Simulation summary

LiNi₂P₂ (No. 139); r2SCAN; percent a-axis strain at 1% volumetric strain 0.40; Δc/c_0 in percent at a ΔV/V_0 of 1% 0.20
beta-gold monoselenide; r²SCAN+rVV10; percent a-axis strain at 1% volumetric strain 0.87; Δb/b (%) per 1% ΔV/V 0.01; Δc/c_0 in percent at a ΔV/V_0 of 1% -0.01
RuP2O7 (P-1); r2SCAN; percent a-axis strain at 1% volumetric strain 0.27; Δb/b (%) per 1% ΔV/V 0.23; Δc/c_0 in percent at a ΔV/V_0 of 1% 0.29
Ag₂HgSiSeS₃ (No. 8); r2SCAN; percent a-axis strain at 1% volumetric strain 0.20; Δb/b (%) per 1% ΔV/V 0.46; Δc/c_0 in percent at a ΔV/V_0 of 1% 0.34
Ni15Ti4O24 (P-3m1); r²SCAN+U; percent a-axis strain at 1% volumetric strain 0.33; Δc/c_0 in percent at a ΔV/V_0 of 1% 0.34
Eu₂PI (No. 166); r²SCAN+rVV10; percent a-axis strain at 1% volumetric strain 0.30; Δc/c_0 in percent at a ΔV/V_0 of 1% 0.40
WMoS4 (P-3m1); r²SCAN+rVV10; percent a-axis strain at 1% volumetric strain 0.10; Δc/c_0 in percent at a ΔV/V_0 of 1% 0.80
Ge4SeS3 (Pm); r²SCAN+rVV10; percent a-axis strain at 1% volumetric strain 0.05; Δb/b (%) per 1% ΔV/V 0.15; Δc/c_0 in percent at a ΔV/V_0 of 1% 0.81
orthorhombic perovskite yttrium scandate; r2SCAN; percent a-axis strain at 1% volumetric strain 0.22; Δb/b (%) per 1% ΔV/V 0.47; Δc/c_0 in percent at a ΔV/V_0 of 1% 0.31
Ni2GeSi (P21/m); r2SCAN; percent a-axis strain at 1% volumetric strain 0.24; Δb/b (%) per 1% ΔV/V 0.31; Δc/c_0 in percent at a ΔV/V_0 of 1% 0.45
CeOsSi (No. 129); r2SCAN; percent a-axis strain at 1% volumetric strain 0.21; Δc/c_0 in percent at a ΔV/V_0 of 1% 0.59
tin(IV) pyrophosphate (SnP₂O₇) (No. 2); r2SCAN; percent a-axis strain at 1% volumetric strain 0.23; Δb/b (%) per 1% ΔV/V 0.32; Δc/c_0 in percent at a ΔV/V_0 of 1% 0.39
Cr₅B₃ (No. 140); r2SCAN; percent a-axis strain at 1% volumetric strain 0.33; Δc/c_0 in percent at a ΔV/V_0 of 1% 0.35
CaMgSn (No. 62); r2SCAN; percent a-axis strain at 1% volumetric strain 0.36; Δb/b (%) per 1% ΔV/V 0.28; Δc/c_0 in percent at a ΔV/V_0 of 1% 0.36
magnesium tantalate (MgTa₂O₆) (No. 150); r2SCAN; percent a-axis strain at 1% volumetric strain 0.36; Δc/c_0 in percent at a ΔV/V_0 of 1% 0.28
nickel phosphorus triselenide (NiPSe₃) (No. 12); r²SCAN+rVV10; percent a-axis strain at 1% volumetric strain 0.14; Δb/b (%) per 1% ΔV/V 0.13; Δc/c_0 in percent at a ΔV/V_0 of 1% 0.69